{"compound": "GeCr2VSe6", "space_group": "R3, no. 146", "method": "PBEsol", "density of states within about 0.4 eV of the Fermi level [states/eV per atom]": 0.462, "spin polarisation near the Fermi level [%]": 67.85, "largest spin moment on one atom [μB]": 2.685}
{"compound": "Sc2Rh4ZnSn(10-10) surface", "space_group": "R-3m, no. 166", "system": "5.1 Å film", "method": "r2SCAN+rVV10", "work function [eV]": 3.97}
{"compound": "LaFeO3 (lanthanum ferrite)", "space_group": "Imma, no. 74", "system": "S-on-O substitution (S_O) (5-fold site), 16.7% S", "method": "r2SCAN+rVV10", "remark": "doubtful: the average over energy may be far from the value at the Fermi level itself, and can even change the other way", "density of states within about 0.4 eV of the Fermi level [states/eV per atom]": 0.189, "spin polarisation near the Fermi level [%]": -57.24}
{"compound": "CuF3 (copper(III) fluoride)", "space_group": "P6322, no. 182", "system": "neutral F vacancy (V_F), 24-atom cell", "method": "PBE0", "remark": "doubtful: the cells may be in different spin or electronic states, so their differences needn't come from the stated change", "net spin moment of the cell [μB]": 1}